DFT results

compound & space group & theory & remark & ρ [g/cc] \\
\hline
Au2 F12 Ra1 & P$\bar{4}$m2, no. 115 & r2SCAN+rVV10 & elastically unstable & 5.41 \\
Co1 Ni3 Y2 & R$\bar{3}$m, no. 166 & r2SCAN & - & 7.51 \\